DFT results

formula, theory, remark, result
Cu3Sn(001)/thallium antimony telluride (01-12) stack, r²SCAN+rVV10, -, shortest distance across 2.60 Å; interface dipole 0.0110 eV
niobium(110) contact to cadmium telluride (110), r²SCAN+rVV10 with HSE06 band edges, this method failed a lab check: a barrier's change between two metals on one substrate, electron barrier -0.236 eV; hole barrier 1.53 eV
copper containing dissolved barium, r2SCAN meta-GGA, -, slope of the stacking-fault energy -7.21 mJ/m² per at.%; stacking-fault energy of the pure metal 51.1 mJ/m²; volume added per dissolved atom 25.4 Å³
"LaZn(110)/silicon diselenide (110) stack, lattice match 2", r²SCAN+rVV10, this method failed a lab check: work of separation, work of separation 1.22 J/m²
BaAgSb(0001)/gallium arsenide (111)B stack, r²SCAN+rVV10, -, work of separation 1.25 J/m²; shortest distance across 2.61 Å; interface dipole -3.11 eV
copper(110)/bismuth silicon oxide (110) stack, r²SCAN+rVV10, this method failed a lab check: work of separation, work of separation 1.08 J/m²
terbium monotelluride (100) contact to zinc tin arsenide (100), r²SCAN+rVV10 with HSE06 band edges, this method failed a lab check: a barrier's change between two metals on one substrate; 4f levels left out, electron barrier 0.142 eV; hole barrier 0.502 eV
"β-AlGa0.5In0.5O3/β-Al1.5In0.25Ga0.25O3 heterojunction, pseudomorphic on β-Ga2O3(001)", a dielectric-dependent hybrid + spin-orbit coupling, -, electron barrier from the first layer into the second 0.713 eV; calculated first layer's gap 5.14 eV; calculated second layer's gap 6.21 eV